compound & space group & method & bulk modulus B$_0$ [GPa] & experiment \\
\hline
Sc$_2$WO$_6$ & P4$_2$/mnm & r2SCAN & 201 & - \\
Zr6O2N & P-31m & r2SCAN & 172 & - \\
Fe$_8$Co & R$\bar{3}$ & r2SCAN & 180 & - \\
SnTe & Pnma & r²SCAN+rVV10 & 25 & SnTe (cubic, Fm-3m): bulk modulus 45.7 GPa (single crystal, 80 K, from single-crystal elastic constants) \\
HgP$_2$ & P4$_3$2$_1$2 & r2SCAN & 64 & - \\
Ba$_4$Ag$_4$Ge$_2$Te$_9$ & Pbam & r2SCAN & 35 & - \\
ZnMnTeO6 & P-31c & r²SCAN+U & 151 & - \\
Sc5Ru & C2/m & r²SCAN+rVV10 & 69 & - \\
Nb3GaSi & Pmc21 & r2SCAN & 190 & - \\
MnPd$_8$Te$_2$ & C2/m & r2SCAN & 132 & - \\
Ni$_4$Si & I4/m & r2SCAN & 241 & - \\
MnRu$_6$Si$_5$ & P$\bar{3}$m1 & r2SCAN & 266 & - \\